DFT results

gaseous SnMe2(tBu)⁺ (singlet, cation of: (tert-butyl)dimethyltin) was studied in ωB97X-D3(BJ), where its Hirshfeld charge on Sn equals 0.79 e, its Hirshfeld charge on each CH3 ligand equals 0.03 e and its tBu group charge (Hirshfeld) equals 0.15 e.
the Fe–Se pair (neutral atoms, isolated) (for the lowest-energy unrestricted determinant found) was studied in scalar-relativistic r2SCAN, where its total spin squared ⟨S²⟩ at an interatomic distance of 1.2 Å equals 6.01, its total spin squared ⟨S²⟩ at an interatomic distance of 1.3 Å equals 6.01, its total spin squared ⟨S²⟩ at an interatomic distance of 1.4 Å equals 6.01, its total spin squared ⟨S²⟩ at an interatomic distance of 1.5 Å equals 6.02, its total spin squared ⟨S²⟩ at an interatomic distance of 1.6 Å equals 6.03 and its total spin squared ⟨S²⟩ at an interatomic distance of 1.8 Å equals 6.04.
Within r2SCAN+rVV10, the 180° domain wall on (11-20) in R3c LiTaO3 (the Y wall) (remark: not checked against measurements) is found to have a domain wall energy of 84.4 mJ/m², a barrier to domain-wall propagation by one step, whole wall moving together of 26.2 mJ/m², a depinning field for rigid motion of the whole domain wall at 0 K of 3.5 MV/cm, a polarization difference across the domain wall of 121.4 μC/cm², a dilation across the domain wall of 0 pm and a largest Bloch-like polar displacement in the wall of 0.02 Å.
W(CH)_ads → W_ads + CH_ads on tungsten (110) was studied in RPBE//rev-vdW-DF2 (remark: this method puts whole depositions too far uphill), where its energy change of the surface reaction, each species adsorbed on its own equals -0.43 eV.
A Ga atom (bonded to 5 O; 3.16 Å from the defect) at interstitial H (charge -1; as H on metal; nearest metals Zn at 1.6 Å, In at 1.8 Å, In at 3.0 Å, Ga at 3.2 Å and In at 3.2 Å) in In-Ga-Zn oxide (amorphous, 4:1:1 metal atomic ratio) was studied in DFT-r2SCAN (remark: such values missed their lab check; a learned potential made the glass; usually not the lowest form at this charge), where its ⁷¹Ga quadrupolar coupling constant C_Q equals -18.2 MHz and its EFG asymmetry parameter η equals 0.89.
the vapor-phase ligand metathesis of MoF6 with TiCl4 giving MoClF5 and TiCl3F was studied in transition-state theory with Eckart tunneling on r2SCAN-D4//ωB97X-D3(BJ) (ωB97X-V for some structures) (remark: not checked against measurements), where its common logarithm of the high-pressure limiting rate coefficient in cm³ molecule⁻¹ s⁻¹ at 100 °C equals -20.9, its common logarithm of the high-pressure limiting rate coefficient in cm³ molecule⁻¹ s⁻¹ at 200 °C equals -19.6, its common logarithm of the high-pressure limiting rate coefficient in cm³ molecule⁻¹ s⁻¹ at 300 °C equals -18.7 and its common logarithm of the high-pressure limiting rate coefficient in cm³ molecule⁻¹ s⁻¹ at 400 °C equals -18.1.
An In atom (bonded to 5 O; 2.90 Å from the defect) at interstitial H (charge +1; as a hydroxyl; nearest metals Zn at 2.3 Å, In at 2.5 Å, Zn at 2.8 Å, In at 2.9 Å and Zn at 3.1 Å) in a-InGaZnO4 (cooling rate 270 K/ps) was studied in LAK on r2SCAN geometries (remark: such values missed their lab check, which had only other elements; a learned potential made the glass), where its ¹¹⁵In NMR quadrupolar coupling parameter C_Q equals -219 MHz.
Within LC-ωPBE-D3(BJ)/SMD//B3LYP-D4, the aqueous cleavage of the Ge-F bond of [GeF4-F]⁻ by acid hydrolysis with H3O⁺ (3 further explicit waters, etchant at 1 mol/L, associative path) (remark: this method missed its lab check) is found to have a Gibbs energy of activation at 25 °C taken as the largest increase from the reactants or any preceding minimum of 63.0 kJ/mol and a per-bond log10 TST rate (rate in s⁻¹) for 1 M etchant at T = 25 °C of 1.8.
the reaction SiCl2* → SiCl* + Cl* on Rh(111) precovered with 7.9 CO per nm² (1.01 nm² cell) was studied in rev-vdW-DF2 (remark: not checked against measurements), where its energy change of the surface reaction, each species adsorbed on its own equals 0.00 eV.
the elementary step SiHOH* + * → OH* + SiH* on Mo(110) was studied in r2SCAN+rVV10//rev-vdW-DF2 (remark: not checked against measurements), where its energy change of the surface reaction, each species adsorbed on its own equals -0.35 eV.
H migration by the interstitial mechanism in V2AlC [P63/mmc] was studied in r2SCAN+rVV10 on rescaled r2SCAN geometries (remark: not checked against measurements), where its energy barrier to diffusion parallel to the (001) plane uncorrected for zero-point vibrations equals 0.42 eV and its diffusion barrier in the (001) plane with r2SCAN zero-point correction equals 0.46 eV.
Within a collision-limit estimate on r2SCAN-D4//PBE0-D3(BJ) with Lindemann falloff, the gas-phase reaction MoO2Cl2 → MoO2Cl + Cl (remark: not checked against measurements) is found to have a log10 of an upper bound on the rate constant in s⁻¹ at 300 °C, in 100 Pa of N2 of -22.7.
Within r2SCAN+rVV10, HfO2:(Y,Ta) in the polar Pca2₁ phase, on 6.25% and 6.25% of cation sites respectively ((001) film, +2% biaxial strain, Hf28Y2Ta2O64 SQS cell, single domain, axis 1 = long axis, axis 3 ∥ P (fluorite reference)) (remark: not checked against measurements) is found to have a piezoelectric stress constant e33 of -2.13 C/m2, a piezoelectric stress constant e31 of -3.14 C/m2, a piezoelectric stress constant e32 of -1.88 C/m2, a piezoelectric stress constant e15 of -0.59 C/m2 and a piezoelectric stress constant e24 of 0.45 C/m2.
Within PBEsol on r2SCAN+rVV10 geometries, a free-standing (001) slab of tetragonal (P42/nmc) HfO2 with 8 cation layers (indexing cell: 3.6 × 3.6 × 5.2 Å, adsorbates: none) (remark: not checked against measurements) is found to have a surface energy σ (mean of both faces) of 1.45 J/m^2, an energy with respect to the bulk monoclinic (P21/c) phase of 421.7 meV per cation, a relative energy of the parent bulk polymorph, referenced to bulk monoclinic P21/c of 134.8 meV per cation and a magnitude of the vacuum potential step across the slab of 0.00 eV.
P incorporated on the Ga sublattice (PGa) in gallium mononitride (charge +2, atom: N with 1 P at 1.69 Å and 3 Ga at 2.07 to 2.08 Å, 1.7 Å from the defect) was studied in r2SCAN ΔSCF (remark: such values missed their lab check), where its N 1s core-electron binding energy shift (ΔCEBE) relative to the pristine lattice equals 1.80 eV, its N 1s initial-state CLS vs. defect-free bulk equals 1.73 eV and its final-state term of the N 1s CLS (referenced to the defect-free bulk) equals 0.07 eV.
The reaction O-H* + HfCp2Cl2 → O-Hf(C5H5)2Cl* + HCl (HfCp2Cl2 = dichlorobis(cyclopentadienyl)hafnium) at a full inhibitor layer of acetic acid (bound by AcOH + OH* → C2H3O2* + H2O; 3.4 per nm²) on amorphous SiO2 with 4.1 OH per 100 Å² of surface (1.45 nm² surface unit cell, gas-phase pressure of 10 Pa) was studied in transition-state theory on HSE06-D3(BJ)//r2SCAN+rVV10 (remark: not checked against measurements; a spectator ligand has slipped on or left its metal; an unconfirmed saddle; one patch of a glass that a learned potential made; the slab has a lower form; with estimated vibrations), where its log10 of the surface reaction rate constant relative to the adsorbed state, k in s⁻¹, T = 250 °C equals -16.9.
The reaction O-Hf(NMe2)3* + H2O → O-Hf(NMe2)2(OH)* + HNMe2 (co-reactant's ligand exchange; following O-H* + Hf(NMe2)4 → O-Hf(NMe2)3* + HNMe2; the grafted Hf is bonded to two O and one OH of the surface) on hydroxylated m-ZrO2(001) with 7.5 bridging OH groups per nm² (lateral cell area of 1.07 nm²) was studied in HSE06-D3(BJ)//r2SCAN+rVV10 (remark: r2SCAN+rVV10 missed its lab check on barriers), where its barrier height with respect to an intermediate equals 0.30 eV, its ETS − E(separated reactants) equals -0.81 eV, its Ea,rev (from an intermediate) equals 0.47 eV and its overall activation energy, largest rise from any state to a later one, with desorption included equals 1.08 eV.
Within transition-state theory on PBEsol with r2SCAN+rVV10's prefactor, a lone Mo adatom on the Pt-alloyed Ta(110) surface, with Pt in 25% of top-layer sites (remark: not checked against measurements; the added element's arrangement is assumed) is found to have a hopping rate per path in the easiest direction at 25 °C of 5.1e-12 s⁻¹, a hopping rate per path in the easiest direction at 100 °C of 3.6e-07 s⁻¹, a hopping rate per path in the easiest direction at 250 °C of 0.12 s⁻¹ and a hopping rate per path in the easiest direction at 400 °C of 140 s⁻¹.
Within r2SCAN ΔSCF on r2SCAN+rVV10 geometries, a surface Ir atom (bonded to 9 Ir, and to S of the adsorbate; 1.1 Å below the adsorbate-free surface's top heavy atom) beside intact adsorbed MeSH on Ir(111), with a quarter layer of O in fcc hollows (2×2) (coverage 0.98 per nm²) (remark: its lab check passed, but had no case like this) is found to have an Ir 4f7/2 binding energy (referenced to the Fermi level, calibrated to one measured line) of 60.52 eV, a ΔEB(Ir 4f7/2) relative to the substrate line of -0.29 eV, a ΔBE_initial(Ir 4f7/2) vs. substrate peak of -0.47 eV and a final-state contribution to the Ir 4f7/2 core-level shift relative to the substrate peak of 0.18 eV.
ZrO2:(La,Ta) in the polar Pca2₁ phase, on 6.25% and 6.25% of cation sites respectively ((001) film, biaxial strain ε = 0%, one quasi-random cation arrangement in a Zr28La2Ta2O64 cell) was studied in r2SCAN+rVV10 (remark: not checked against measurements), where its mean static relative permittivity at constant strain equals 27.0, its out-of-plane static dielectric constant at fixed strain equals 29.2, its direction-averaged optical permittivity equals 5.07, its ε11^S (static, a = long axis) equals 22.7, its strain-clamped static dielectric constant εbb equals 29.2 and its static dielectric constant along the polar c axis at fixed strain equals 29.2.
Within r2SCAN ΔSCF, the O atom (of those within 4 Å) whose 1s level changes most at an O vacancy (charge +2) in In-Ga-Zn oxide (amorphous, 5:1:3 metal atomic ratio) (remark: not checked against measurements; a learned potential made the glass; without the cell's charged background, about 0.2 eV higher per unit of positive charge; some sites aren't minima in HSE06; some sites include a lasting rearrangement of the glass) is found to have a mean O 1s core-level binding-energy shift over 16 sites (relative to the O mean in the defect-free film) of 0.23 eV, a ΔBE(O 1s) relative to the O mean in the defect-free film (min of 16 sites) of -0.48 eV, a highest O 1s core-level shift among 16 sites, relative to the mean O 1s binding energy of the defect-free film of 1.04 eV, an average O 1s BE shift for the 3 sites with 2 In and 2 Zn nearest neighbors (vs. the O mean in the defect-free film) of 0.12 eV and an average O 1s BE shift for the 4 sites with 3 In and 1 Zn nearest neighbors (vs. the O mean in the defect-free film) of 0.44 eV.
Within HSE06 on r2SCAN geometries, an O atom (bonded to 2 In and 1 Zn at 1.97 to 2.13 Å) in In-Ga-Zn oxide (amorphous, 2:1:2 metal atomic ratio) (pristine, quenched model 3) (remark: such values missed their lab check; a learned potential made the glass) is found to have a ¹⁷O quadrupole coupling C_Q (eQV_zz/h) of 4.19 MHz.
cobalt disilicide [Fm-3m] (C1 (fluorite) structure, fully relaxed tensile deformation in the [110] direction) was studied in DFT-r2SCAN, where its volume change at 1% tensile strain equals 0.4 %, its volume change at 2.5% tensile strain equals 1.1 %, its volume change at 5% tensile strain equals 2.4 %, its volume change at 7.5% tensile strain equals 3.9 %, its volume change at 10% tensile strain equals 5.5 % and its volume change at 12.5% tensile strain equals 7.1 %.
Within r2SCAN+rVV10, wurtzite-structure Al0.67Sc0.33N with 16.7% of its cation sites occupied by Ga ((0001) film, biaxial strain ε = -1%, one quasi-random cation arrangement in an Al24Sc16Ga8N48 cell) (remark: this method missed its lab check) is found to have an electronic dielectric constant in the basal plane of 5.14 and a high-frequency relative permittivity ε∞ along c of 5.36.